Formula  Symmetry  Theory  Remark  Result
NiFe3Co4  P-4m2  GGA-PBEsol  -  volume per atom 10.7 Å^3/atom
CuC6F5  Cmcm  r2SCAN+D3(BJ)  doubtful  hole effective mass (harmonic mean over directions) 1.166 m0
InCu6La2  P-3m1  MS-PBEl  doubtful: it includes the strain energy of another functional's geometry  formation energy -0.16 eV/atom
OsRb3S4  I4/mmm  GGA-PBEsol  -  volume per atom 28.2 Å^3/atom